Computed values

| crystal | space group | method | result |
|---|---|---|---|
| orthorhombic Ba<sub>2</sub>CuS<sub>5</sub>Te | #36 | r2SCAN+rVV10 | volume 25.2 Å³ per atom |
| orthorhombic Br<sub>2</sub>Ca<sub>3</sub>O<sub>4</sub>Te | #38 | r²SCAN | gap slope with pressure -54.3 meV/GPa; calculated gap slope with log volume 2.02 eV; calculated least direct gap slope with log volume 1.78 eV; hydrostatic bulk modulus 37.2 GPa |
| tetragonal Au<sub>2</sub>Dy<sub>2</sub>Sn | #136 | r²SCAN | mean Bader charge (Dy) 1.66 e; mean Bader charge (Au) -1.43 e; mean Bader charge (Sn) -0.45 e |
| DyHoTm2N4 | P2/m | r²SCAN | hole mass (along b) 0.47 m_e; hole mass (along a) 0.47 m_e; hole mass (normal to the ab plane) 0.48 m_e |
| cubic Ni<sub>16</sub>Sc<sub>6</sub>Ti<sub>7</sub> | #225 | r²SCAN | reflectance (450 nm) 50 %; reflectance (550 nm) 54 %; reflectance (633 nm) 57 %; reflectance (650 nm) 56 % |
| La3AuIn3Ge2 | P-62m | r²SCAN | field gradient Vzz (La) 3.70 ×10²¹ V/m²; field gradient's asymmetry (La) 0.41; quadrupole coupling size (La) 18.4 MHz; highest NQR line (La) 3.89 MHz; field gradient Vzz (In) -6.54 ×10²¹ V/m²; field gradient's asymmetry (In) 0.63 |
| C20H30MnN16O4S2 | P-1 | r2SCAN+rVV10 | bulk modulus 14 GPa |
| Tl2PdF8 | C2/m | r²SCAN | electron density of states mass 0.51 m_e; effective density of conduction states at 300 K 9.1e+18 per cm³; distance to the next conduction band of its spin 1.33 eV; hole mass 5.9 m_e; hole density of states mass 8.7 m_e; effective density of valence states at 300 K 6.5e+20 per cm³ |